Computed values

## clean Co(0001) surface, surface Co atom (bonded to 9 Co, and to O of the adsorbate; level with the adsorbate-free surface's top heavy atom; one of 2 alike) beside reacted MoOCl4 (split into Cl2MoO (on Co) and 2 × Cl (on Co)), surface coverage 1.19 nm⁻²
r2SCAN+rVV10 results
remark: other products may be lower
min. Co-Co bond distance: 2.41 Å
d_max(Co–Co): 2.66 Å
d(Co–O_ads): 2.05 Å